r²SCAN gives Mn15Co (Cmmm) (on the lattice of V15Co) a density of states N(E) averaged over approximately EF ± 0.4 eV of 0.992 states/eV per atom, a spin polarization ratio near the Fermi energy of -25.33 % and a highest spin magnetic moment among all atomic sites of 3.674 μ_B.